Computed values

Task: estimate the r²SCAN result for a (1 1 1)-oriented surface of lead gallium oxide PbGa₂O₄ [Ama2, #40].
Answer: surface formation energy 1.06 J m-2

Task: estimate the r2SCAN+rVV10 result for a (011̄5)-oriented surface of barium zirconium sulfide BaZr₄S₈ [R3̄m, #166].
Answer: surface formation energy 0.54 J m-2

Task: estimate the r²SCAN result for a (1 1 1)-oriented surface of niobium boride Nb₅B₆ [Cmmm, #65].
Answer: surface formation energy 2.99 J m-2

Task: estimate the r2SCAN+rVV10 result for a (0 0 1)-oriented surface of europium zinc phosphide Eu₂Zn₂P₃ [C2/m, #12].
Answer: surface formation energy 0.86 J m-2

Task: estimate the r²SCAN result for the (100) surface of YAl2 [Fd-3m].
Answer: surface formation energy 1.47 J m-2

Q: What does r²SCAN give for WSi₁₅N₃₂ (404̄1) [R3̄, #148]?
A: The surface formation energy is 3.04 J m-2.

Task: estimate the r²SCAN result for Co₈RuGe₈Te₇ (0 1 0) [P1, #1] (remark: may be polar).
Answer: surface formation energy 0.75 J m-2

Task: estimate the r²SCAN result for a (1 1 1)-oriented surface of copper iron selenide Cu₃FeSe₄ [P4̄3m, #215].
Answer: surface formation energy 0.43 J m-2

Task: estimate the r²SCAN result for Pt₅SiSb (1 1 2) [P4/mmm, #123].
Answer: surface formation energy 1.30 J m-2

Task: estimate the r2SCAN+rVV10 result for a (1 1 1)-oriented surface of praseodymium gold antimonide PrAuSb₂ [P4/nmm, #129].
Answer: surface formation energy 0.93 J m-2

Task: estimate the r2SCAN+rVV10 result for a (2 1 0)-oriented surface of zirconium nitride Zr₂N [P4₂/mnm, #136].
Answer: surface formation energy 2.27 J m-2

Task: estimate the r²SCAN result for the (111) surface of MgAu14In [Amm2].
Answer: surface formation energy 0.87 J m-2

Q: What does r2SCAN+rVV10 give for the (01-15) surface of Ge2Te3 [R-3m]?
A: The surface formation energy is 0.28 J m-2.

Task: estimate the r²SCAN result for a (202̄1)-oriented surface of gadolinium iron boride GdFe₄B [P6/mmm, #191].
Answer: surface formation energy 2.24 J m-2

Task: estimate the r2SCAN+rVV10 result for a (213̄0)-oriented surface of thallium vanadium chloride TlVCl₃ [P6₃/mmc, #194].
Answer: surface formation energy 0.25 J m-2

Q: What does r2SCAN+rVV10 give for the (001) surface of Y2Os [I4/mmm]?
A: The surface formation energy is 0.82 J m-2.

Task: estimate the r2SCAN+rVV10 result for a (0 0 1)-oriented surface of hafnium oxide Hf₅O₂ [C2/c, #15].
Answer: surface formation energy 2.52 J m-2

Q: What does r²SCAN give for L21 Fe₂TiAl (3 1 1)?
A: The surface formation energy is 2.19 J m-2.

Q: What does r2SCAN+rVV10 give for CuIn₃₂As₇P₂₄ (0 1 0) [Cmm2, #35]?
A: The surface formation energy is 0.78 J m-2.

Task: estimate the r2SCAN+rVV10 result for Ge₃TeSe₂ (0001) [P3̄m1, #164].
Answer: surface formation energy 0.14 J m-2

Q: What does r²SCAN give for a (0 2 1)-oriented surface of lanthanum neodymium gallium oxide LaNd₃Ga₄O₁₂ [Pm, #6]?
A: The surface formation energy is 1.42 J m-2.

Task: estimate the r2SCAN+rVV10 result for D03 LaMg₃ (3 1 1).
Answer: surface formation energy 1.06 J m-2

Task: estimate the r²SCAN result for the (101) surface of Ag5Au4Zn2 [P2/m].
Answer: surface formation energy 0.94 J m-2

Q: What does r²SCAN give for the (20-1) surface of TiTaMo [C2/m]?
A: The surface formation energy is 2.45 J m-2.

Task: estimate the r²SCAN result for In(TeO₃)F (1 1 0) [P2₁/m, #11].
Answer: surface formation energy 0.59 J m-2

Q: What does r²SCAN give for a (2 1 1)-oriented surface of magnesium cadmium zinc sulfide Mg₃CdZn₁₂S₁₆ [I4̄3m, #217]?
A: The surface formation energy is 0.89 J m-2.

Q: What does r²SCAN give for the (110) surface of AuSn8W7O32 [P1]?
A: The surface formation energy is 0.35 J m-2.

Q: What does r²SCAN give for the (110) surface of ZnZrN2 [Pna21] (remark: may be polar)?
A: The surface formation energy is 1.68 J m-2.

Task: estimate the r²SCAN result for the (001) surface of Cd2GeAs4 [Pnma].
Answer: surface formation energy 0.35 J m-2

Task: estimate the r²SCAN result for a (202̄1)-oriented surface of zirconium gallium nitride Zr₄GaN₂ [P6₃/mmc, #194].
Answer: surface formation energy 1.87 J m-2

Task: estimate the r²SCAN result for a (0 1 1)-oriented surface of lithium copper oxide Li₂CuO₂ [Immm, #71].
Answer: surface formation energy 0.63 J m-2

Q: What does r²SCAN give for intermetallic Co₃Ru₄ (101̄0) [R3̄m, #166]?
A: The surface formation energy is 2.32 J m-2.